- amorphous InGaZnO4 (cooled at 3 K/ps), O atom (bonded to 3 In and 1 Ga; 3.70 Å from the defect) at interstitial H (charge +1; as a hydroxyl; nearest metals Zn at 2.5 Å, In at 2.6 Å, Ga at 2.9 Å, Zn at 2.9 Å and Zn at 3.1 Å): HSE06 on r2SCAN geometries (remark: such values missed their lab check; a learned potential made the glass; includes a lasting rearrangement of the glass; the sign means little, as η is near 1) C_Q (e²qQ/h) of ¹⁷O -2.03 MHz
- gas-phase dissociative electron attachment e⁻ + GaMe(NH3) → Ga(NH3) + CH3⁻: CCSD(T)//ωB97X-D3(BJ) (remark: not checked against measurements) thermodynamic energy threshold E_thr at 0 K 2.58 eV